DFT results

[r²SCAN+rVV10] amorphous HfO₂ with 6.7 OH/nm², reaction BuSH → SBu* + H* (by S-H scission; BuSH = butanethiol), surface cell area 1.19 nm² (remark: one patch of a glass that a learned potential made): q_Bader of the reacting Hf atom at the transition state = 2.70 e, q_Bader of the reacting O atom at the transition state = -1.23 e, q_Bader of the reacting S atom at the transition state = -0.50 e, q_Bader of the reacting H atom at the transition state = 0.47 e